| compound | symmetry | system | functional | remark | conduction band minimum below the vacuum level [eV] |
|---|---|---|---|---|---|
| HfSiC2 | P3m1 | (11-20) surface plane, 8.3 Å thick film | DFT (PBE) | - | 2.9 |
| BiSb3Se3Te3 | - | neutral missing Se atom (next to 1 Bi and 5 Sb) in a sheet, 20 atoms/cell | PBEsol+D3(BJ) | doubtful | 4.2 |